Computed values

With B3LYP-D4/C-PCM, we obtain for the second intermediate in the aqueous cleavage of the Hf-N bond of Hf(NH2)3-NHHf(NH2)3 (a cluster model of a nitrogen-rich nitride of Hf) by F⁻ (3 further explicit waters, etchant at 1 mol/L, a path on which the metal first binds the new group; at this point: with the bond whole and a new group other than water on the metal) a Hf-N distance (bond to the leaving group) of 2.384 Å. With ωB97X-D3(BJ), we obtain for the gas-phase reaction Hf(N(CH3)2)3Cp + cyclo[NHSiH2NHSiH2] → Hf(NHSiH2NHSiH2N(CH3)2)(N(CH3)2)2Cp (second reactant: a molecular model of a silazane ring of two Si; surface modeled: silicon nitride) a Hf-N distance (broken bond, in the product) of 3.97 Å, a Hf-N Mayer bond order (broken bond, in the product) of 0.00, a Hf-N distance (new bond in the product) of 2.09 Å, a Hf-N Mayer bond order (new bond in the product) of 0.96, a Si-N distance (new bond in the product) of 1.73 Å and a Si-N Mayer bond order (new bond in the product) of 1.06. With ωB97X-D3(BJ), we obtain for the reactant complex of the gas-phase ligand exchange Hf(N(CH3)2)4 + Zn(C2H5)2 → Hf(N(CH3)2)3(C2H5) + Zn(N(CH3)2)(C2H5) (singlet state) a Hf-N distance (bond that the reaction breaks) of 2.09 Å, a Hf-N Mayer bond order (bond that the reaction breaks) of 0.87, a Zn-C distance (bond that the reaction breaks) of 2.02 Å, a Zn-C Mayer bond order (bond that the reaction breaks) of 0.92, a Hf-C distance (bond that the reaction forms) of 3.12 Å and a Hf-C Mayer bond order (bond that the reaction forms) of 0.15. With ωB97X-D3(BJ), we obtain for the gas-phase conversion of Hf(NH2)3I to Hf(NH2)4 via protonolysis by NH3 with release of HI a Hf-N distance (new bond in the first product) of 2.05 Å, a Hf-N Mayer bond order (new bond in the first product) of 1.09, a Hirshfeld charge on the Hf in the first product of 0.78 e, a H-I distance (new bond in the second product) of 1.61 Å and a H-I Mayer bond order (new bond in the second product) of 0.99.